Calculated properties

Formula	Functional	Remark	Activation barrier from the adsorbed reactant [eV]
RuH(PF₂)* dissociation into RuH* and PF₂* on Ru(0001)	r²SCAN+rVV10//rev-vdW-DF2	the same calculation in rev-vdW-DF2 missed its lab check	0.28
CH₃C(O)₂CC(CH₂)O* dissociation into CH₃C(O)O* and CH₂C(C)O* on Mo(111)	optB88-vdW//rev-vdW-DF2	the same calculation in rev-vdW-DF2 missed its lab check	0.52